a free-standing (001) slab of tetragonal (P42/nmc) HfO2 with 8 cation layers (indexed using lattice constants 3.6 × 3.6 × 5.2 Å, uncoated, variable-cell relaxation in plane, as-cut area basis) was studied in PBEsol in Quantum ESPRESSO on r²SCAN+rVV10 geometries (remark: not checked against measurements; the film left that phase as it relaxed, and what it became depends on the search), where its surface excess energy per unit area relative to the parent crystal, averaged over both sides equals 0.859 J/m^2.